- β-Si3N4 (P63/m), Tc on Si's site, charge -2, spin 1/2, about C1 symmetry, nucleus: Tc with 5 N at 1.96 to 2.45 Å, part of the defect and with the most spin: PBEsol on HSE06 geometries (remark: not checked against measurements) ⁹⁹Tc nuclear quadrupole coupling constant (NQCC), eQV_zz/h 46.5 MHz